Calculated properties

- (101)-oriented alpha-cristobalite SiO2 with 4.9 Q3 Si-OH surface sites per nm², band of the bend of OH bonded to Ta (mixed with the motion of the slab's own bonds; the 2nd highest in wavenumber of 3 such; 3 modes per cell) at the reacting site before the step Ta-O-H* + HfCl4 → Ta-O-HfCl3* + HCl (earlier: TaCl5 binds at O-H and loses Cl as HCl, then H2O replaces the grafted group's Cl with OH, releasing HCl (four times)), supercell cross-section 1.6 nm²: rev-vdW-DF2 (remark: not checked against measurements; less sure, as it couples to atoms that were held) absolute IR intensity A per cell (E-field perpendicular to the surface) 49 km/mol
- fully H-covered Ge(111) surface (one terminal H per first-layer Ge), band of the antisymmetric N-C stretch of CH3 bonded to N (3 modes per cell) at the reacting site after the step Ge-H* + Hf(NMe2)4 → Ge-Hf(NMe2)3* + HNMe2, supercell cross-section 1.2 nm²: DFT-PBEsol (remark: the product may have lower forms) average length of the stretching bonds 1.445 Å
- W surface vacancy on C11b WSi2(110) with Si/W termination, bulk-truncated surface: DFT (r2SCAN) (remark: this method missed its lab check on pure metals' adatoms; may not be converged with the cell's size; this ideal face wouldn't be stable in equilibrium) migration energy perpendicular to [-110] 2.47 eV
- a-SiOCN containing 11 at.% H (Si40O40N18C10H14 cell), reaction Si-C + HCl → Si-Cl + H-C of one molecule with one Si-C bond, at one 1.98 Å bond picked for a low product, with the attacked Si bonded to 2 O, 1 N and 1 C, and the leaving C to 2 H and 2 Si at angles of 97°, 109° and 140° to the bond: transition-state theory on r2SCAN+rVV10 (remark: not checked against measurements; the glass is a bond-switching model; other bonds change too; no tunnelling or back reaction) log10 prefactor (s⁻¹, incl. ZPE term, 900 °C) 12.0